DFT results

formula  symmetry  theory  remark  result  observed
Sc4CoIr2Zn  R-3m  DFT-r2SCAN  -  Neel temperature 171 K; mean field temperature 190 K; Curie Weiss temperature -123 K; magnon bandwidth 95 meV  -
NiPtCu2  C2/m  DFT-r2SCAN  -  Neel temperature 47 K; mean field temperature 64 K; Curie Weiss temperature -1.1 K; magnon bandwidth 142 meV  -
FeAl5  I4/mcm  DFT-r2SCAN  With all its spins parallel, the crystal lies 8.3 meV per spin above this order in r2SCAN, which is far less than in the model. So its spins don't follow the model, and none of these values can be relied on  Neel temperature 363 K; mean field temperature 435 K; Curie Weiss temperature 40 K; magnon bandwidth 333 meV; fastest magnon speed 110 km/s; slowest magnon speed 77 km/s  -
VRhAs  Pnma  DFT-r2SCAN  -  Neel temperature 556 K; slowest magnon speed 39 km/s  -
YMn4Al8  I4/mmm  DFT-r2SCAN  With all its spins parallel, the crystal lies 20 meV per spin above this order in r2SCAN, which is far less than in the model. So its spins don't follow the model, and none of these values can be relied on  Neel temperature 696 K; slowest magnon speed 52 km/s  -
NbV2As3  Pmc2_1  DFT-r2SCAN  -  Neel temperature 454 K; slowest magnon speed 42 km/s  -
Ti2CrGa  P4/mmm  DFT-r2SCAN  -  Neel temperature 478 K; fastest magnon speed 45 km/s  -
ZrAu2  I4/mmm  DFT-r2SCAN  -  Neel temperature 73 K; Curie Weiss temperature 112 K  -
GdZnAsO  P4/nmm  DFT-r2SCAN  -  Neel temperature 2.1 K  -
AgPtAsO6  P-31c  DFT-r2SCAN  -  Neel temperature 114 K; mean field temperature 135 K; fastest magnon speed 51 km/s  -
Ca4MnFe3O10  P2_1/c  DFT-r2SCAN  -  Neel temperature 329 K  -
Ti2VRh  P4/mmm  DFT-r2SCAN  -  Neel temperature 203 K; mean field temperature 401 K; Curie Weiss temperature -569 K; fastest magnon speed 73 km/s; slowest magnon speed 48 km/s  -
Ce4FeO10  P2/c  DFT-r2SCAN  -  Neel temperature 246 K; mean field temperature 526 K  -
MgFeP  Pnma  DFT-r2SCAN  -  Neel temperature 844 K; fastest magnon speed 31 km/s; slowest magnon speed 22 km/s  -
Fe2C2N3H3F5  C2/c  DFT-r2SCAN  -  Neel temperature 82 K; mean field temperature 189 K; Curie Weiss temperature -229 K; magnon bandwidth 27 meV; fastest magnon speed 6.0 km/s; slowest magnon speed 2.4 km/s  -
Ni2FeSbO6  R3  DFT-r2SCAN  -  Neel temperature 125 K; mean field temperature 194 K; Curie Weiss temperature -135 K; magnon bandwidth 52 meV; fastest magnon speed 3.8 km/s; slowest magnon speed 2.4 km/s  -
Ca2CrN2  C2/m  DFT-r2SCAN  -  Neel temperature 69 K; Curie Weiss temperature -122 K; slowest magnon speed 26 km/s  -
La3YCu2O8  P4mm  DFT-r2SCAN  -  Neel temperature 157 K  -
MgTi2In2  P4/mbm  DFT-r2SCAN  The state that began with all its spins parallel has moments of quite other sizes, and lies 54 meV per spin above this order in r2SCAN, which is far less than in the model. So its spins don't follow the model, and none of these values can be relied on  Neel temperature 333 K; mean field temperature 587 K  -
BiCrO3  Pnma  DFT-r2SCAN  -  Neel temperature 105 K; mean field temperature 148 K; Curie Weiss temperature -153 K; magnon bandwidth 28 meV; fastest magnon speed 9.9 km/s; slowest magnon speed 7.7 km/s  BiCrO3 (C2/c): Néel temperature 110 K (polycrystal, G-type, with weak parasitic ferromagnetism), Curie-Weiss temperature -351 K (fit 250-400 K, Curie-Weiss fit)
MgCrB4  Pbam  DFT-r2SCAN  -  Neel temperature 149 K  -
TaVPt2  Cmmm  DFT-r2SCAN  The state that began with all its spins parallel has lost its moments, and lies 92 meV per spin above this order in r2SCAN, which is far less than parallel spins do in the model. So its spins don't follow the model, and none of these values can be relied on  Neel temperature 408 K; fastest magnon speed 120 km/s  -
Li2CeNiO4  I-4m2  DFT-r2SCAN  -  Neel temperature 171 K  -
La2CoAg  Amm2  DFT-r2SCAN  -  Neel temperature 424 K; mean field temperature 513 K; Curie Weiss temperature 35 K; magnon bandwidth 257 meV; fastest magnon speed 97 km/s; slowest magnon speed 62 km/s  -